We ran r2SCAN+rVV10 with HSE06 band edges on Te vacancy in BaCuScTe2Se [Cmcm] (remark: further charges may be stable) and found that its (2+/0) level relative to the valence band maximum is 0.67 eV and its (2+/0) level's depth below the conduction band minimum is 0.34 eV. When interstitial titanium in orthorhombic TiY2O5 [Pnma] is calculated with HSE06 (remark: further charges may be stable), the (4+/3+) level relative to the valence band maximum is 2.45 eV, the (4+/3+) level's depth below the conduction band minimum is 2.73 eV, the (3+/2+) level relative to the valence band maximum is 3.29 eV, the (3+/2+) level's depth below the conduction band minimum is 1.90 eV, the (2+/+) level relative to the valence band maximum is 4.02 eV and the (2+/+) level's depth below the conduction band minimum is 1.17 eV.